Computed values

According to r²SCAN, the (100) face of cubic zirconium nitride (remark: on (100), with the saddle 0.45 eV below the gas) has a ΔE‡_diss from H$_2$O(g) (r²SCAN) of 0.00 eV.

At the r²SCAN level, GdAu in Cmcm shows a theoretical bandgap energy of 0.00 eV.